Calculated properties

crystal & system & method & remark & s-orbital spin population in the atom's PAW sphere [electrons] & p-orbital spin population in the atom's PAW sphere [electrons] \\
\hline
amorphous InGaZnO₄ & O atom (neighbours Ga at 1.93 Å (which has 5 O), In at 2.22 Å (5 O), In at 2.27 Å (4 O), In at 2.34 Å (6 O); 2.65 Å from the defect) at an O vacancy (charge +1; the missing O was bonded to 1 In and 3 Zn; nearest metals Zn at 2.0 Å, In at 2.1 Å, Zn at 2.2 Å, Zn at 2.5 Å and Zn at 3.4 Å) & r2SCAN & a learned potential made the glass; it may ionize in a larger cell; this form is never the stable one in HSE06 & 0.009 & 0.047 \\